rev-vdW-DF2//r²SCAN+rVV10 gives the etch reaction MgF2(s) + 2 CF3COOH(g) → Mg(CF3COO)2(g) + 2 HF(g) of bulk MgF2 crystal in P42/mnm (remark: only r2SCAN+rVV10 has a lab check's verdict) a ΔE_overall per atom removed of 3.04 eV.

DD-r²SCAN predicts that interstitial N in zinc-blende GaAs in F-43m (in its lowest form at each charge) has a relaxation volume ΔV_rel of the -1 charge state, Fermi energy at the valence band edge of 10.7 Å^3, a ΔV_rel (q = -1, EF = EC) of -7.4 Å^3, a lowest (most negative or least positive) strain derivative of the formation energy among defect orientations, (001) biaxial tension, charge state -1, Fermi level at the valence band maximum of -116 meV/%, a maximum dE_f/dε over defect orientations for biaxial tensile strain in the (001) plane, q = -1, EF at the VBM of 59 meV/%, a lowest slope of formation energy vs. tensile strain among defect orientations, uniaxial stress along [110], charge -1, Fermi level at the valence band maximum of -66 meV/% and a formation energy change per unit tensile strain under [110] uniaxial stress, highest value over orientations, q = -1, EF at the valence band maximum of 52 meV/%.

HSE06 on r²SCAN geometries predicts that an O atom (bonded to 3 Ga; 3.99 Å from the defect) at interstitial H (charge -1; as a hydroxyl; nearest metals Ga at 2.3 Å, Ga at 2.3 Å, Zn at 3.0 Å, Ga at 3.0 Å and Ga at 3.1 Å) in amorphous Ga-Zn oxide (Ga:Zn = 5:1) (remark: such values missed their lab check; a learned potential made the glass; the structure isn't a minimum in HSE06; metals trap two of the electrons) has a ¹⁷O quadrupole coupling C_Q (eQV_zz/h) of 4.20 MHz.

r²SCAN+rVV10 gives a free-standing (110) slab of monoclinic (P21/c) Hf0.5Zr0.5O2 with 8 cation layers (Hf and Zr in alternate planes, with 1 × (3 O replaced by 2 N) on each face per 38 Å² cell) (remark: not checked against measurements) a d_1,2 (cation layers numbered from the higher-E_vac surface) of 1.493 Å, a d_2,3 (cation layers numbered from the higher-E_vac surface) of 2.035 Å, a d_3,4 (cation layers numbered from the higher-E_vac surface) of 1.564 Å, a d_4,5 (cation layers numbered from the higher-E_vac surface) of 2.095 Å, a d_5,6 (cation layers numbered from the higher-E_vac surface) of 1.546 Å and a d_6,7 (cation layers numbered from the higher-E_vac surface) of 2.066 Å.

r²SCAN+rVV10 predicts that La_Ge in Ge4S3Se in P-1, No. 2 (an ordered alloy, on the 2i site with 3 S neighbours at a mean 2.44 Å) has a shortest La–S bond length, q = +1 of 2.90 Å and a magnitude of the La displacement from its lattice site for defect charge +1 of 0.59 Å.

LAK on r²SCAN geometries predicts that a Ga atom (bonded to 4 O; 3.59 Å from the defect) at interstitial H (charge -1; as a hydroxyl; nearest metals Ga at 2.4 Å, Zn at 2.7 Å, Ga at 2.7 Å, Ga at 3.0 Å and Zn at 3.1 Å) in amorphous Ga-Zn oxide (Ga:Zn = 2:1) (remark: such values missed their lab check; a learned potential made the glass; metals trap two of the electrons) has a ⁷¹Ga quadrupolar coupling constant C_Q of 11.3 MHz.

HSE06 gives Er on Mo's site in 2H-MoTe2 in P63/mmc (remark: the carriers may be the host's own; not checked against measurements) a 0–0 transition energy for electron capture starting from charge state 0 of 0.81 eV, a Franck-Condon shift dFC for capture of an electron by a center of charge 0 of 0.04 eV, a peak emission energy Eem for electron capture at charge 0 (if radiative) of 0.76 eV and a 300 K emission peak width (FWHM) for capture of a CBM electron by the 0 charge state of 0.11 eV.

PBEsol ΔSCF on r²SCAN+rVV10 geometries gives a Zn atom (in C2H5Zn; bonded to C, and to 2 O of the surface) of reacted ZnEt2 (split into C2H5Zn (on O) and C2H5 (on Al)) on clean amorphous Al2O3 (coverage 0.90 per nm²) (remark: not checked against measurements; one small patch, and a learned potential made the glass; other products may be lower) a ΔBE of Zn 2p3/2 vs. 2-fold C-coordinated Zn in gas-phase Zn(C2H5)2 of -0.66 eV.